Simulation summary

crystal; symmetry; system; functional; result; observed
LaGd3Pt4Bi4; P-43m; -; r²SCAN; net magnetic moment 1.8 μB/atom; -
orthorhombic MnP; Pnma; (001) surface, 11.7 Å film; GGA-PBE; surface energy 2.0 J/m2; -
TaNbRu2(110) slab; #123; 8.6 Å thick layer; GGA-PBEsol; density of states within about 0.2 eV of the Fermi level 0.965 states/eV per atom; -
FePd; P63/mmc; (10-10) surface, 4.6 Å film; r2SCAN+rVV10; net magnetic moment 1.7 μB/atom; -
BN (boron nitride); #187; nanosheet, 1L; LDA; electron affinity 1.5 eV; BN (cubic, F-43m): electron affinity = -0.3 eV
beta-nickel hydride; -; -; GGA-PBE; density of states within about 0.4 eV of the Fermi level 0.488 states/eV per atom; -
Cs2HF(11-20) slab; #166; 6.6 Å thick layer; HSE06@PBE; electron affinity 0.7 eV; -
perovskite magnesium metagermanate(001) slab; #62; 5.0 Å thick layer; LAK; ionization energy 6.5 eV; -